DFT results

According to rev-vdW-DF2, surface decomposition of CH3CH* to CH2CH* + H* on the Si termination of TaSi2(10-12) (remark: this method missed its lab check) has an E_TS − E_IS, with the adsorbed reactant as initial state of 0.65 eV. At the rev-vdW-DF2 level, dissociation of adsorbed CHOH into adsorbed COH and an adsorbed H atom on Ni-terminated δ-Ni2Si(100) (axes b < a < c) (remark: this method missed its lab check) shows an E_TS − E_IS, with the adsorbed reactant as initial state of 0.70 eV. According to RPBE//rev-vdW-DF2, the reaction TiCp(NH)Cl2* → Ti(HCl)CpNCl* on N/Ti-terminated TiN(100) (remark: only an estimate, as no saddle converged) has an E_TS − E_IS, with the adsorbed reactant as initial state of 2.85 eV. At the optB88-vdW//rev-vdW-DF2 level, CH3N(CH)CH3* dissociation into N(CH3)2* and CH* on the Al/Ni-terminated NiAl(110) surface (remark: the same calculation in rev-vdW-DF2 missed its lab check) shows an E_TS − E_IS, with the adsorbed reactant as initial state of 0.91 eV. According to r²SCAN+rVV10//rev-vdW-DF2, the elementary step CH3CH2CHC* + * → CH3CHCHC* + H* on Ru(10-11) (remark: the same calculation in rev-vdW-DF2 missed its lab check) has an E_TS − E_IS, with the adsorbed reactant as initial state of 0.16 eV. At the rev-vdW-DF2 level, the reaction CH2NH2* → CHNH2* + H* on Al-terminated Al3Ti(110) (remark: this method missed its lab check) shows an E_TS − E_IS, with the adsorbed reactant as initial state of 1.00 eV. At the rev-vdW-DF2 level, the elementary step CCHCH2CCCHCHC* + * → CCHCHCCCH2CC* + H* on Ir(211) (remark: this method missed its lab check) shows an E_TS − E_IS, with the adsorbed reactant as initial state of 1.03 eV. At the RPBE//rev-vdW-DF2 level, CCCC* → CCC* + C* on Rh(211) shows an E_TS − E_IS, with the adsorbed reactant as initial state of 1.14 eV. At the optB88-vdW//rev-vdW-DF2 level, the reaction Ni(EtCp)2* → Ni(cyclo[C(CHCH3)CHCHCHCH])(EtCp)* + H* on Si-terminated NiSi2(111) (remark: the same calculation in rev-vdW-DF2 missed its lab check) shows an E_TS − E_IS, with the adsorbed reactant as initial state of 0.62 eV and a saddle-point energy with respect to the gaseous reactant of -1.03 eV. According to optB88-vdW//rev-vdW-DF2, the elementary step SiH3N(CH3)2* + * → SiH2N(CH3)2* + H* on Mo(110) (remark: the same calculation in rev-vdW-DF2 missed its lab check; it probably has a faster way to split) has an E_TS − E_IS, with the adsorbed reactant as initial state of 0.05 eV and a saddle-point energy with respect to the gaseous reactant of -2.82 eV. According to rev-vdW-DF2, cyclo[CCCHCHCH]* → CHCHCHCC* on the Al-terminated (110) slab of Al3Ta (remark: this method missed its lab check) has an E_TS − E_IS, with the adsorbed reactant as initial state of 1.46 eV. At the RPBE//rev-vdW-DF2 level, the reaction EtCpH* → (EtCp)* + H* on Al/Co-terminated CoAl(110) (EtCpH: 1-ethylcyclopentadiene) shows an E_TS − E_IS, with the adsorbed reactant as initial state of 0.44 eV and a saddle-point energy with respect to the gaseous reactant of 0.14 eV. At the rev-vdW-DF2 level, the elementary step SiBrCl* + * → SiBr* + Cl* on tetragonal WSi2(112) with Si termination (remark: this method missed its lab check) shows an E_TS − E_IS, with the adsorbed reactant as initial state of 0.29 eV. According to rev-vdW-DF2, surface decomposition of SiF3CH3* to SiF2CH3* + F* on the Si termination of CoSi2(111) (remark: this method missed its lab check) has an E_TS − E_IS, with the adsorbed reactant as initial state of 1.12 eV and a saddle-point energy with respect to the gaseous reactant of 0.85 eV. At the r²SCAN+rVV10//rev-vdW-DF2 level, surface decomposition of SiI3OH* to SiI2OH* + I* on the Si termination of Mo3Si(110) (remark: the same calculation in rev-vdW-DF2 missed its lab check; the barrier may be too low, as DFT didn't follow the whole path) shows an E_TS − E_IS, with the adsorbed reactant as initial state of 0.38 eV and a saddle-point energy with respect to the gaseous reactant of -1.90 eV. According to RPBE//rev-vdW-DF2, the dissociation step Mo(NH)Br3(ad) → MoBr3(ad) + NH(ad) on β-Mo2N(001) with mixed Mo/N termination (remark: the program warned about an electronic state; a reactant or product has no intact minimum) has an E_TS − E_IS, with the adsorbed reactant as initial state of 1.32 eV. According to optB88-vdW//rev-vdW-DF2, the reaction cyclo[CCCHCHCH]* → cyclo[CCCCHCH]* + H* on Al/Ir-terminated IrAl(110) (remark: the same calculation in rev-vdW-DF2 missed its lab check) has an E_TS − E_IS, with the adsorbed reactant as initial state of 1.82 eV. At the rev-vdW-DF2 level, the reaction C2H2* → 2 CH* on Si-terminated NbSi2(10-12) (remark: this method missed its lab check) shows an E_TS − E_IS, with the adsorbed reactant as initial state of 0.76 eV and a saddle-point energy with respect to the gaseous reactant of -1.91 eV. According to optB88-vdW//rev-vdW-DF2, cleavage of hydrogen from surface-bound SiH2F2, with SiHF2 and H both staying adsorbed, on C54-TiSi2(111) terminated by silicon (remark: the same calculation in rev-vdW-DF2 missed its lab check; the path may rise further; only an estimate, as no saddle converged) has an E_TS − E_IS, with the adsorbed reactant as initial state of 0.03 eV and a saddle-point energy with respect to the gaseous reactant of -0.30 eV. At the rev-vdW-DF2 level, SiCl3I* → SiCl2I* + Cl* on Co/Si-terminated CoSi(100) (remark: this method missed its lab check; DFT didn't follow the whole path) shows an E_TS − E_IS, with the adsorbed reactant as initial state of 0.19 eV and a saddle-point energy with respect to the gaseous reactant of -0.83 eV. According to rev-vdW-DF2, CH3CH* dissociation into CH3* and CH* on the Al/Sc-terminated Al3Sc(111) surface (remark: this method missed its lab check) has an E_TS − E_IS, with the adsorbed reactant as initial state of 1.86 eV. According to RPBE//rev-vdW-DF2, the reaction AlCpI* → AlI* + (Cp)* on Al/Rh-terminated RhAl(110) has an E_TS − E_IS, with the adsorbed reactant as initial state of 0.20 eV. At the rev-vdW-DF2 level, CH3CHCH2N(CH3)CH3* → CH3CHCHN(CH3)CH3* + H* on Ni/Si-terminated NiSi(111) (remark: this method missed its lab check; the barrier may be too low, as DFT didn't follow the whole path) shows an E_TS − E_IS, with the adsorbed reactant as initial state of 1.26 eV. According to r²SCAN+rVV10//rev-vdW-DF2, CH3N(CH)CH2(ads) → CH3NCH2(ads) + CH(ads) on RuAl(100) with Al termination (remark: the same calculation in rev-vdW-DF2 missed its lab check) has an E_TS − E_IS, with the adsorbed reactant as initial state of 1.13 eV.